Computed values

Calculations on P substituting for Ge in LaYGeSe [R3m] (1 in 7) with r2SCAN+SOC (remark: doubtful: it includes the strain energy of another functional's geometry) yield a substitution energy of -2.0 eV.
Calculations on Hf_Mo (site 1 of 5) in TaWMo₅ [I4mm] (1 of 25 replaced) with PET-MAD-S 1.6 (machine-learned potential) yield a substitution energy of 0.4 eV.
Calculations on Sr_Ba in SrSi2-type barium disilicide (1 of 8 replaced) with AM05 (remark: doubtful: it includes the strain energy of another functional's geometry) yield a substitution energy of 0.1 eV.
With r²SCAN, we obtain for Cl_S (site 2 of 2) in TiSn₄S₂Se₈ [P3m1] (1 of 6 replaced) (remark: doubtful: it includes the strain energy of another functional's geometry) a substitution energy of -0.2 eV.
Calculations on In substituting for Al (next to 6 Al and 6 V) in V2Al3 [P4/m] (1 in 18) with mBEEF (remark: doubtful: it includes the strain energy of another functional's geometry) yield a substitution energy of 1.0 eV.
With MACE-MPA-0 (machine-learned potential), we obtain for Ca_Y in AlB2-type yttrium diboride (1 of 8 replaced) a substitution energy of 1.4 eV.
Calculations on Na substituting for Nb in NbS [P-3m1] (1 in 18) with HSE (remark: doubtful: it includes the strain energy of another functional's geometry) yield a substitution energy of -0.2 eV.
Calculations on Si_C (next to 4 Nb and 2 V) in Nb₄VC₅ [C2/m] (1 of 15 replaced) with r²SCAN yield a substitution energy of 2.4 eV.
Calculations on Hf_Sn in stannite CZTS (1 of 4 replaced) with r2SCAN+SOC (remark: doubtful: it includes the strain energy of another functional's geometry) yield a substitution energy of -3.0 eV.
Calculations on Ca_Rb in RbTe [Pbam] (1 of 16 replaced) with DFT-LDA (remark: doubtful: it includes the strain energy of another functional's geometry) yield a substitution energy of -0.1 eV.
Calculations on P substituting for S in MgCdSTe [I212121] (1 in 8) with AM05 (remark: doubtful: it includes the strain energy of another functional's geometry) yield a substitution energy of 2.4 eV.
With PET-OMAD-S (machine-learned potential), we obtain for Sc_Hf (site 1 of 2) in Hf₄Zr₂C₅ [R3̄m] (1 of 12 replaced) a substitution energy of 0.1 eV.
Calculations on Ta substituting for Sc in Mg2ScPd [Cmcm] (1 in 6) with optB86b-vdW (remark: doubtful: it includes the strain energy of another functional's geometry) yield a substitution energy of 2.1 eV.
Calculations on Si_Ge (next to 3 Ir) in Mg₄IrRhGe₂ [P6̄m2] (1 of 8 replaced) with PET-OMat-S (machine-learned potential) yield a substitution energy of -0.4 eV.
Calculations on Cd substituting for Ti in C54 TiSi2 [Fddd] (1 in 12) with HSE (remark: doubtful: it includes the strain energy of another functional's geometry) yield a substitution energy of 4.5 eV.
With r2SCAN+D3(BJ), we obtain for P substituting for Se (next to 3 Zr) in ZrPtSe2Te2 [P3m1] (1 in 8) a substitution energy of 1.3 eV.
With GGA-PBEsol, we obtain for Ge_Al in LaYAl₂ [P4/mmm] (1 of 16 replaced) a substitution energy of -0.6 eV.
Calculations on In substituting for Si (next to 4 Ge) in Sn3Ge8Si3 [P1] (1 in 6) with r2SCAN+SOC (remark: doubtful: it includes the strain energy of another functional's geometry) yield a substitution energy of 0.1 eV.
Calculations on C_N (site 5 of 6) in Hf₃Zr₂TaN₆ [P3m1] (1 of 24 replaced) with HSE (remark: doubtful: it includes the strain energy of another functional's geometry) yield a substitution energy of 0.9 eV.
Calculations on N_B (site 2 of 2) in β-molybdenum diboride (1 of 16 replaced) with GGA-PBEsol yield a substitution energy of 3.9 eV.
Calculations on Bi substituting for Te (site 6 of 8) in Cd3Hg5Te8 [Cm] (1 in 16) with DFT-LDA (remark: doubtful: it includes the strain energy of another functional's geometry) yield a substitution energy of 1.2 eV.
With PET-OMAD-S (machine-learned potential), we obtain for Ga_Al in Ag₂CuAl [P4mm] (1 of 8 replaced) (remark: doubtful: it relaxed to a cell whose proportions differ from the given one's by over 8%) a substitution energy of 0.3 eV.
Calculations on In_Ge (site 3 of 3) in Sr₂Pt₃ZnGe₄ [C222] (1 of 12 replaced) with BEEF-vdW (remark: doubtful: it includes the strain energy of another functional's geometry) yield a substitution energy of 0.2 eV.
Calculations on Co_In in chalcopyrite silver indium selenide [I4̄2d] (1 of 8 replaced) with GGA-PBEsol yield a substitution energy of 1.8 eV.
Calculations on I_Te in Hf₅Te₄ [I4/m] (1 of 12 replaced) with optPBE-vdW yield a substitution energy of 0.8 eV.
Calculations on Sr_Ba in BaCa₂Au₂ [Cmc2₁] (1 of 6 replaced) with GAM (remark: doubtful: it includes the strain energy of another functional's geometry) yield a substitution energy of 0.0 eV.
With HSE, we obtain for Cd_Zn (site 1 of 4) in Ir₂AgZn₉ [P4/mmm] (1 of 36 replaced) (remark: doubtful: it includes the strain energy of another functional's geometry) a substitution energy of 0.2 eV.
With HSE, we obtain for Ag_Zn in Ni₆Zn₂C [Fm3̄m] (1 of 8 replaced) (remark: doubtful: it includes the strain energy of another functional's geometry) a substitution energy of 1.9 eV.
Calculations on O_Br in a sheet of RhTeBr (1 of 12 replaced) with r2SCAN+D3(BJ) yield a substitution energy of 1.2 eV.
With PET-OMat-S (machine-learned potential), we obtain for Si substituting for Sb (site 1 of 3) in In2Al2PSb3 [Pm] (1 in 12) a substitution energy of 0.6 eV.
With HSE, we obtain for Cd_Mg in MgZr₂N₃ [Pnma] (1 of 8 replaced) a substitution energy of 3.4 eV.
With SevenNet-l3i5 (machine-learned potential), we obtain for O substituting for B in TiB [Pnma] (1 in 16) a substitution energy of -1.8 eV.